rev-vdW-DF2 run on the reaction cyclo[C(C(CH3)2)CHCHC(CH2)CHCH]* → cyclo[C(C(CH2)(CH3))CHCHC(CH2)CHCH]* + H* on Ru(0001) finished: C-H bond length in the transition state (breaking bond) = 1.42 angstrom, imaginary frequency of the transition state (magnitude, rigid slab) = 806 cm-1, net charge on the adsorbate at the saddle point (Bader partitioning) = -0.57 e, ZPE correction to the forward barrier = -0.12 eV
rev-vdW-DF2 run on CHCHCC(C)O* + O* → CCHCC(C)O* + OH* step on the (211) surface of Ir finished: C-H bond length in the transition state (breaking bond) = 1.33 angstrom, H-O separation at the saddle point for the nascent bond = 1.35 angstrom, imaginary frequency of the transition state (magnitude, rigid slab) = 1505 cm-1, net charge on the adsorbate at the saddle point (Bader partitioning) = -1.47 e, ZPE correction to the forward barrier = -0.15 eV
rev-vdW-DF2 run on 1,3-CHD* → cyclo[CH₂CHCHCHCHCH]* + H* on the Mo(111) surface, chd: 1,3-cyclohexadiene finished: C-H bond length in the transition state (breaking bond) = 1.59 angstrom, imaginary frequency of the transition state (magnitude, rigid slab) = 843 cm-1, net charge on the adsorbate at the saddle point (Bader partitioning) = -1.06 e, ZPE correction to the forward barrier = -0.14 eV
rev-vdW-DF2 run on reaction Rh(EtCp)(cod)* + O* → Rh(cyclo[CH2CH2CHCHCH2CHCHCH])(EtCp)* + OH* on Rh(211), cod: 1,5-cyclooctadiene finished: C-H bond length in the transition state (breaking bond) = 1.43 angstrom, H-O separation at the saddle point for the nascent bond = 1.18 angstrom, imaginary frequency of the transition state (magnitude, rigid slab) = 1424 cm-1, net charge on the adsorbate at the saddle point (Bader partitioning) = -0.40 e, ZPE correction to the forward barrier = -0.05 eV